Computed values

Calculations on a freestanding 0.4-nm-thick (0001)-oriented thin film of Co (cobalt) (P6_3/mmc) (2 ML, T = 300 K, I ∥ [11-20]) with r2SCAN on rescaled PBEsol geometries (remark: not checked against measurements) yield a conductance per unit width in the ballistic limit (Fermi energy shifted by -0.2 eV) of 5.85 G₀/nm, a conductance per unit width in the ballistic limit (Fermi energy shifted by -0.1 eV) of 5.79 G₀/nm, a conductance per unit width in the ballistic limit (Fermi energy shifted by +0.1 eV) of 5.31 G₀/nm and a conductance per unit width in the ballistic limit (Fermi energy shifted by +0.2 eV) of 5.43 G₀/nm.

With PBEsol on rescaled r2SCAN geometries, we obtain for a free-standing 1.74 nm thick (111) film of CoSi2 (Fm-3m) (17 atomic layers, both faces Si-terminated and cut 1.53 Å above the next Si layer, 300 K, current along [10-1]) (remark: not checked against measurements) a G_ball/W of 16.4 G₀/nm, a ballistic conductance normalised to cross-sectional area of 0.732 ×10¹⁵ S/m², a ballistic conductance per unit area relative to bulk of 0.910 and a σ/σ_bulk (same constant τ) of 0.778.

With PBEsol + non-self-consistent spin-orbit coupling on rescaled r2SCAN geometries, we obtain for a free-standing 0.45 nm thick (110) film of Mo (Im-3m) (2 atomic layers, 300 K, current along [001]) (remark: not checked against measurements) a G_ball/W of 11.2 G₀/nm, a ballistic conductance normalised to cross-sectional area of 1.96 ×10¹⁵ S/m², a ballistic conductance per unit area relative to bulk of 1.51 and a σ/σ_bulk (same constant τ) of 1.18.

With r2SCAN, we obtain for a free-standing 3.05 nm thick (10-10) film of Ru (P63/mmc) (26 atomic layers, both faces Ru-terminated and cut 0.78 Å above the next layer, 300 K, current along [1-210]) (remark: not checked against measurements; magnetic here, unlike the bulk, perhaps spuriously; functionals differ widely on its moments) a conductance per unit width in the ballistic limit (Fermi energy shifted by -0.2 eV) of 51.3 G₀/nm, a conductance per unit width in the ballistic limit (Fermi energy shifted by -0.1 eV) of 51.1 G₀/nm, a conductance per unit width in the ballistic limit (Fermi energy shifted by +0.1 eV) of 49.0 G₀/nm and a conductance per unit width in the ballistic limit (Fermi energy shifted by +0.2 eV) of 50.4 G₀/nm.

Calculations on a free-standing 1.05 nm thick (110) film of RuAl (Pm-3m) (5 atomic layers, 300 K, current along [001]) with PBEsol on rescaled r2SCAN geometries (remark: not checked against measurements; functionals differ widely on its moments) yield a conductance per unit width in the ballistic limit (Fermi energy shifted by -0.2 eV) of 16.9 G₀/nm, a conductance per unit width in the ballistic limit (Fermi energy shifted by -0.1 eV) of 16.6 G₀/nm, a conductance per unit width in the ballistic limit (Fermi energy shifted by +0.1 eV) of 15.2 G₀/nm and a conductance per unit width in the ballistic limit (Fermi energy shifted by +0.2 eV) of 13.3 G₀/nm.

With RPBE on rescaled r2SCAN geometries, we obtain for a freestanding 1.09-nm-thick (110)-oriented thin film of Ir (iridium) (Fm-3m) (8 atomic layers thick, top surface covered by an ordered fluorine overlayer at 9.5 atoms nm⁻², T = 300 K, current ∥ [001]) (remark: not checked against measurements; functionals differ widely on its moments) a conductance per unit width in the ballistic limit (Fermi energy shifted by -0.2 eV) of 11.7 G₀/nm, a conductance per unit width in the ballistic limit (Fermi energy shifted by -0.1 eV) of 10.9 G₀/nm, a conductance per unit width in the ballistic limit (Fermi energy shifted by +0.1 eV) of 11.7 G₀/nm and a conductance per unit width in the ballistic limit (Fermi energy shifted by +0.2 eV) of 11.2 G₀/nm.

With PBEsol on rescaled r2SCAN geometries, we obtain for a freestanding 0.72-nm-thick (110)-oriented thin film of Al3Sc (scandium trialuminide) (Pm-3m) (5-atomic-layer slab, Al termination on both surfaces, ordered Cl overlayer adsorbed on the upper one at a coverage of 4.2 atoms/nm², 300 K, current ∥ [001]) (remark: not checked against measurements) a G_ball/W of 6.06 G₀/nm, a ballistic conductance normalised to cross-sectional area of 0.652 ×10¹⁵ S/m², a ballistic conductance per unit area relative to bulk of 1.12, a σ/σ_bulk (same constant τ) of 0.808 and a G_bal/G_bal,clean along the same crystal direction of 0.800.

With RPBE on rescaled r2SCAN geometries, we obtain for a free-standing 0.66 nm thick (111) film of Rh (Fm-3m) (3 atomic layers, 300 K, current along [10-1]) (remark: not checked against measurements) a conductance per unit width in the ballistic limit (Fermi energy shifted by -0.2 eV) of 18.4 G₀/nm, a conductance per unit width in the ballistic limit (Fermi energy shifted by -0.1 eV) of 18.3 G₀/nm, a conductance per unit width in the ballistic limit (Fermi energy shifted by +0.1 eV) of 17.0 G₀/nm and a conductance per unit width in the ballistic limit (Fermi energy shifted by +0.2 eV) of 17.6 G₀/nm.

With PBEsol on rescaled r2SCAN geometries, we obtain for a free-standing 0.89 nm thick (100) film of Cu (Fm-3m) (5 atomic layers, 300 K, current along [011]) (remark: not checked against measurements) a G_ball/W of 13.3 G₀/nm, a ballistic conductance normalised to cross-sectional area of 1.16 ×10¹⁵ S/m², a ballistic conductance per unit area relative to bulk of 0.978 and a σ/σ_bulk (same constant τ) of 0.891.

Calculations on a freestanding 1.12-nm-thick (10-10)-oriented thin film of MoP (molybdenum phosphide) (P-6m2) (8-atomic-layer slab with inequivalent surfaces, ordered N overlayer adsorbed on the P-terminated top at a coverage of 9.7 atoms nm⁻², current in the [1-210] direction at 300 K) with r2SCAN (remark: not checked against measurements; the adsorbed layer is unstable against desorbing as molecules) yield a G_ball/W of 8.10 G₀/nm, a ballistic conductance normalised to cross-sectional area of 0.560 ×10¹⁵ S/m², a ballistic conductance per unit area relative to bulk of 0.934, a σ/σ_bulk (same constant τ) of 0.728 and a G_bal/G_bal,clean along the same crystal direction of 1.01.

With PBEsol on rescaled r2SCAN geometries, we obtain for a freestanding 1.17-nm-thick (11-20)-oriented thin film of TaN (tantalum nitride) (P-6m2) (8 ML, T = 300 K, I ∥ [0001]) (remark: not checked against measurements; functionals differ widely on its moments) a G_ball/W of 7.28 G₀/nm, a ballistic conductance normalised to cross-sectional area of 0.482 ×10¹⁵ S/m², a ballistic conductance per unit area relative to bulk of 15.1, a σ/σ_bulk (same constant τ) of 14.7 and a relative contribution of the majority spin channel to the total ballistic conductance of 56 %.

With r2SCAN, we obtain for a freestanding 1.24-nm-thick (111)-oriented thin film of NiSi2 (nickel disilicide) (Fm-3m) (12 atomic planes, Si termination top and bottom, bulk-truncated d_12(Si–Ni) = 0.78 Å, 300 K, I ∥ [10-1]) (remark: not checked against measurements) a conductance per unit width in the ballistic limit (Fermi energy shifted by -0.2 eV) of 5.98 G₀/nm, a conductance per unit width in the ballistic limit (Fermi energy shifted by -0.1 eV) of 6.07 G₀/nm, a conductance per unit width in the ballistic limit (Fermi energy shifted by +0.1 eV) of 9.50 G₀/nm and a conductance per unit width in the ballistic limit (Fermi energy shifted by +0.2 eV) of 10.1 G₀/nm.

Calculations on a freestanding 1.08-nm-thick (111)-oriented thin film of RhSi (rhodium silicide) (P2_13) (asymmetric slab of 16 atomic layers, Rh-terminated top surface cut 0.81 Å above the next Si layer, T = 300 K, transport along [1-21]) with PBEsol + non-self-consistent spin-orbit coupling on rescaled r2SCAN geometries (remark: not checked against measurements) yield a G_ball/W of 2.82 G₀/nm, a ballistic conductance normalised to cross-sectional area of 0.202 ×10¹⁵ S/m², a ballistic conductance per unit area relative to bulk of 2.03 and a σ/σ_bulk (same constant τ) of 0.956.

Calculations on a freestanding 0.85-nm-thick (110)-oriented thin film of Ir-Al compound IrAl (Pm-3m) (4 ML, T = 300 K, I ∥ [001]) with r2SCAN (remark: not checked against measurements) yield a conductance per unit width in the ballistic limit (Fermi energy shifted by -0.2 eV) of 10.7 G₀/nm, a conductance per unit width in the ballistic limit (Fermi energy shifted by -0.1 eV) of 9.79 G₀/nm, a conductance per unit width in the ballistic limit (Fermi energy shifted by +0.1 eV) of 8.55 G₀/nm and a conductance per unit width in the ballistic limit (Fermi energy shifted by +0.2 eV) of 8.06 G₀/nm.

Calculations on a freestanding 1.24-nm-thick (111)-oriented thin film of TiSi2 (titanium disilicide) (Fddd) (20-atomic-layer slab, Si termination on both sides, each truncated 0.28 Å above the underlying Si layer, current in the [1-10] direction at 300 K, axes chosen so that a < b < c) with RPBE on rescaled r2SCAN geometries (remark: not checked against measurements; partly reconstructed from the ideal cut) yield a G_ball/W of 7.30 G₀/nm, a ballistic conductance normalised to cross-sectional area of 0.451 ×10¹⁵ S/m², a ballistic conductance per unit area relative to bulk of 0.736 and a σ/σ_bulk (same constant τ) of 0.389.